Simulation summary

Crystal  Space group  Case  measured  Functional  Calculated energy gap [eV]
GaAlAsP(010) slab  Cm, no. 8  slab thickness = 17.7 Å  -  r2SCAN  1.3
Sr2GaTaO6(100) slab  I4/m, no. 87  slab thickness = 11.1 Å  -  HSE03  4.5
Ga3As2Sb(11-20) slab  P3m1, no. 156  slab thickness = 4.1 Å  -  vdW-DF-cx  1.3
ThHg2(11-20) slab  P63/mmc, no. 194  slab thickness = 9.7 Å  -  PBEsol  0.0
Ag2CuAl(100) slab  I-4m2, no. 119  slab thickness = 3.8 Å  -  PBE  0.0
YScF6  C2, no. 5  -  -  HSE03  8.0
MgV2O6  C2/m, no. 12  -  -  PBE  2.5
tetragonal GeS2  I-42d  (110) surface, 9.8 Å film  bulk GeS2 (phase not stated): band gap 3.4 eV  HSE06@PBE  3.1